Computed values

DFT (PBEsol) gives PdAlTe4 in P-1, No. 2 a volume per atom of 25.0 Å³/atom.

r2SCAN meta-GGA gives Ba2MgZnAl in Cm a ρ of 4.017 g/cm^3, a mean nearest-neighbour distance of 3.072 Å, a mean nearest-neighbour (NN) distance of zinc for a coordination number of 3 of 2.768 Å and a mean nearest-neighbour (NN) distance of magnesium for a coordination number of 3 of 2.834 Å.